Calculated properties

formula; symmetry; case; functional; remark; effective mass of electrons [m₀]
LaNaK2F6; I4/m, #87; -; DFT-r2SCAN; -; 0.57
CaGa2S4 (calcium thiogallate); I422, #97; -; DFT-PBEsol; -; 0.36
PbZrO3 (lead zirconium oxide); Amm2, #38; under uniaxial strain of +1.5% in the [001] direction, other dimensions fixed; DFT-PBEsol; -; 0.35
C14H16Cl2N2O6; P-1, #2; under 2 GPa; DFT (LDA); doubtful; 5.93